Relaxed structures from a DFT study of AlH3(N(CH3)3) adsorbed on Al-terminated Al3Ta(110) precovered with 7.2 Cl per nm²

They can include metastable forms and reference structures, such as a clean host or a free molecule. Learned potentials proposed many of the starting structures, and made any amorphous part.

A slab (Al67C3Cl10H12NTa18), relaxed in rev-vdW-DF2 with the first 48 atoms held:
111
Lattice="10.8783 0 0 -2.7196 12.8247 0 0 0 30" pbc="T T F"
Al 1.36 2.138 6
Al 4.079 2.138 6
Al 6.799 2.138 6
Al 9.518 2.138 6
Al -1.36 6.412 6
Al 1.36 6.412 6
Al 4.079 6.412 6
Al 6.799 6.412 6
Al -1.36 10.687 6
Al 1.36 10.687 6
Al 4.079 10.687 6
Al 6.799 10.687 6
Al 0 0 7.36
Ta 2.72 0 7.36
Al 5.439 0 7.36
Ta 8.159 0 7.36
Ta 0 4.275 7.36
Al 2.72 4.275 7.36
Ta 5.439 4.275 7.36
Al 8.159 4.275 7.36
Al 0 8.55 7.36
Ta 2.72 8.55 7.36
Al 5.439 8.55 7.36
Ta 8.159 8.55 7.36
Al 1.36 2.138 8.72
Al 4.079 2.138 8.72
Al 6.799 2.138 8.72
Al 9.518 2.138 8.72
Al -1.36 6.412 8.72
Al 1.36 6.412 8.72
Al 4.079 6.412 8.72
Al 6.799 6.412 8.72
Al -1.36 10.687 8.72
Al 1.36 10.687 8.72
Al 4.079 10.687 8.72
Al 6.799 10.687 8.72
Ta 0 0 10.079
Al 2.72 0 10.079
Ta 5.439 0 10.079
Al 8.159 0 10.079
Al 0 4.275 10.079
Ta 2.72 4.275 10.079
Al 5.439 4.275 10.079
Ta 8.159 4.275 10.079
Ta 0 8.55 10.079
Al 2.72 8.55 10.079
Ta 5.439 8.55 10.079
Al 8.159 8.55 10.079
Al 4.071 2.155 11.421
Al 6.807 2.159 11.426
Al -1.351 6.428 11.418
Al 1.364 6.393 11.437
Al 4.071 6.398 11.401
Al -1.351 10.697 11.413
Al 6.792 10.695 11.416
Al 1.35 2.148 11.455
Al 9.52 2.154 11.46
Al 6.795 6.436 11.458
Al 4.087 10.643 11.579
Al 1.361 10.655 11.559
Ta 2.727 0.031 12.747
Ta 5.437 4.299 12.719
Ta 2.717 8.435 12.709
Ta 8.165 8.587 12.74
Ta 8.15 0.03 12.754
Ta -0.004 4.276 12.761
Al 5.441 0.026 12.852
Al 2.7 4.286 12.932
Al 0.011 8.567 12.924
Al -0.003 0.03 12.959
Al 8.166 4.308 12.995
Al 5.445 8.531 12.97
Al 4.116 2.197 14.107
Al 6.768 2.203 14.113
Al 4.116 6.38 14.108
Al 9.479 6.451 14.104
Al -1.352 10.702 14.089
Al 6.788 10.698 14.091
Al 1.393 2.133 14.273
Al 9.475 2.139 14.272
Al 1.351 6.433 14.272
Al 6.803 6.405 14.265
Cl 2.717 9.906 14.878
Al 1.093 11.809 14.945
Al 4.353 11.828 14.961
Cl -0.011 1.464 16.047
Cl 3.059 2.566 16.096
Cl 7.829 2.676 16.079
Cl 2.974 6.123 16.081
Cl -0.291 6.769 16.076
Cl -0.377 10.674 16.297
Cl 5.808 10.664 16.3
Cl 6.712 6.59 16.442
Cl 2.71 12.59 16.485
H 5.621 3.585 17.751
H 4.95 5.049 18.529
C 5.108 3.964 18.644
H 7.078 1.297 18.742
H 4.142 3.456 18.749
H 7.758 3.97 18.81
H 7.127 5.437 19.625
C 7.254 4.345 19.71
N 5.934 3.681 19.842
H 4.659 1.154 19.994
Al 6.193 1.646 20.044
H 7.864 4.11 20.591
C 5.239 4.189 21.049
H 5.073 5.277 20.964
H 4.273 3.679 21.149
H 6.952 1.592 21.46
H 5.85 3.976 21.934

A slab (Al67C3Cl10H12NTa18), relaxed in rev-vdW-DF2 with the first 48 atoms held:
111
Lattice="10.8783 0 0 -2.7196 12.8247 0 0 0 27.5" pbc="T T F"
Al 1.36 2.138 6
Al 4.079 2.138 6
Al 6.799 2.138 6
Al 9.518 2.138 6
Al -1.36 6.412 6
Al 1.36 6.412 6
Al 4.079 6.412 6
Al 6.799 6.412 6
Al -1.36 10.687 6
Al 1.36 10.687 6
Al 4.079 10.687 6
Al 6.799 10.687 6
Al 0 0 7.36
Ta 2.72 0 7.36
Al 5.439 0 7.36
Ta 8.159 0 7.36
Ta 0 4.275 7.36
Al 2.72 4.275 7.36
Ta 5.439 4.275 7.36
Al 8.159 4.275 7.36
Al 0 8.55 7.36
Ta 2.72 8.55 7.36
Al 5.439 8.55 7.36
Ta 8.159 8.55 7.36
Al 1.36 2.138 8.72
Al 4.079 2.138 8.72
Al 6.799 2.138 8.72
Al 9.518 2.138 8.72
Al -1.36 6.412 8.72
Al 1.36 6.412 8.72
Al 4.079 6.412 8.72
Al 6.799 6.412 8.72
Al -1.36 10.687 8.72
Al 1.36 10.687 8.72
Al 4.079 10.687 8.72
Al 6.799 10.687 8.72
Ta 0 0 10.079
Al 2.72 0 10.079
Ta 5.439 0 10.079
Al 8.159 0 10.079
Al 0 4.275 10.079
Ta 2.72 4.275 10.079
Al 5.439 4.275 10.079
Ta 8.159 4.275 10.079
Ta 0 8.55 10.079
Al 2.72 8.55 10.079
Ta 5.439 8.55 10.079
Al 8.159 8.55 10.079
Al 9.527 2.15 11.413
Al 4.071 2.155 11.419
Al -1.358 6.43 11.413
Al 1.365 6.393 11.427
Al 4.072 6.396 11.399
Al -1.352 10.695 11.42
Al 6.793 10.692 11.422
Al 1.354 2.151 11.452
Al 6.806 2.159 11.461
Al 6.796 6.434 11.461
Al 4.087 10.649 11.579
Al 1.361 10.663 11.558
Ta -0.006 4.304 12.736
Ta 5.431 4.301 12.718
Ta 2.715 8.433 12.692
Ta 8.163 8.584 12.731
Ta 2.72 0.028 12.763
Ta 8.16 0.025 12.767
Al 5.447 0.084 12.875
Al 2.694 4.284 12.931
Al 5.445 8.514 12.95
Al 0.007 8.552 12.91
Al 0.002 0.044 12.985
Al 8.159 4.301 13.045
Al 9.467 2.141 14.111
Al 4.118 2.227 14.112
Al 4.117 6.375 14.103
Al 9.469 6.459 14.099
Al -1.369 10.682 14.098
Al 6.79 10.682 14.098
Al 6.791 2.255 14.243
Al 1.395 2.14 14.266
Al 1.341 6.437 14.262
Al 6.801 6.417 14.275
Cl 2.717 9.869 14.818
Al 1.107 11.732 14.911
Al 4.333 11.778 14.944
Cl -0.19 2.068 16.047
Cl 3.071 2.501 16.111
Cl 2.944 6.12 16.06
Cl -0.318 6.729 16.083
Cl -0.236 10.386 16.197
Cl 5.652 10.384 16.182
Cl 7.26 2.548 16.366
Cl 6.638 6.676 16.44
Cl 2.679 12.458 16.509
H 8.255 11.882 16.94
H 8.238 9.371 17.966
Al 7.785 12.397 18.399
H 6.192 12.516 18.596
H 6.653 9.558 18.768
C 7.736 9.496 18.934
H -0.694 10.535 18.859
H 0.564 0.66 19.123
H 7.955 8.623 19.573
N 8.207 10.745 19.583
C -1.21 10.66 19.819
H -0.865 11.588 20.29
H -0.978 9.8 20.47
H 6.433 10.977 20.71
C 7.514 10.922 20.882
H 7.85 11.858 21.345
H 7.742 10.077 21.555

A slab (Al66Cl10Ta18), relaxed in rev-vdW-DF2 with the first 48 atoms held:
94
Lattice="10.8783 0 0 -2.7196 12.8247 0 0 0 30" pbc="T T F"
Al 1.36 2.138 6
Al 4.079 2.138 6
Al 6.799 2.138 6
Al 9.518 2.138 6
Al -1.36 6.412 6
Al 1.36 6.412 6
Al 4.079 6.412 6
Al 6.799 6.412 6
Al -1.36 10.687 6
Al 1.36 10.687 6
Al 4.079 10.687 6
Al 6.799 10.687 6
Al 0 0 7.36
Ta 2.72 0 7.36
Al 5.439 0 7.36
Ta 8.159 0 7.36
Ta 0 4.275 7.36
Al 2.72 4.275 7.36
Ta 5.439 4.275 7.36
Al 8.159 4.275 7.36
Al 0 8.55 7.36
Ta 2.72 8.55 7.36
Al 5.439 8.55 7.36
Ta 8.159 8.55 7.36
Al 1.36 2.138 8.72
Al 4.079 2.138 8.72
Al 6.799 2.138 8.72
Al 9.518 2.138 8.72
Al -1.36 6.412 8.72
Al 1.36 6.412 8.72
Al 4.079 6.412 8.72
Al 6.799 6.412 8.72
Al -1.36 10.687 8.72
Al 1.36 10.687 8.72
Al 4.079 10.687 8.72
Al 6.799 10.687 8.72
Ta 0 0 10.079
Al 2.72 0 10.079
Ta 5.439 0 10.079
Al 8.159 0 10.079
Al 0 4.275 10.079
Ta 2.72 4.275 10.079
Al 5.439 4.275 10.079
Ta 8.159 4.275 10.079
Ta 0 8.55 10.079
Al 2.72 8.55 10.079
Ta 5.439 8.55 10.079
Al 8.159 8.55 10.079
Al 4.049 2.135 11.435
Al 6.75 2.118 11.402
Al 1.347 2.154 11.41
Al -1.36 6.419 11.385
Al 1.377 6.401 11.432
Al 4.112 6.376 11.442
Al 4.069 10.681 11.41
Al 6.812 10.702 11.435
Al 9.488 2.147 11.451
Al -1.339 10.737 11.457
Al 6.806 6.378 11.597
Al 1.359 10.705 11.574
Ta 2.678 0.08 12.75
Ta 5.402 12.823 12.722
Ta 5.39 4.19 12.754
Ta -0.041 4.28 12.754
Ta 2.738 8.509 12.762
Ta 8.192 8.585 12.767
Al 2.693 4.251 12.913
Al 5.447 8.543 12.938
Al 0.025 8.582 12.919
Al 2.688 12.82 12.887
Al 10.845 0.048 12.965
Al 8.133 4.204 12.954
Al 9.477 6.399 13.982
Al 6.806 2.064 14.105
Al 1.292 2.172 14.129
Al 1.267 6.362 14.149
Al 3.978 6.444 14.126
Al 4.046 10.703 14.082
Al 6.705 10.799 14.147
Al -1.491 10.634 14.169
Al 4.06 2.139 14.273
Al 9.479 2.097 14.263
Al 7.156 7.64 14.989
Cl 5.845 5.451 15.098
Al 1.825 9.333 15.123
Cl 0.336 11.626 15.073
Cl 2.662 5.944 16.016
Cl 8.029 11.224 16.028
Cl 5.68 1.687 16.061
Cl 2.434 2.434 16.087
Cl 3.351 10.634 16.321
Cl 9.485 2.179 16.436
Cl 0.465 8.622 16.646
Cl 6.611 8.081 16.992
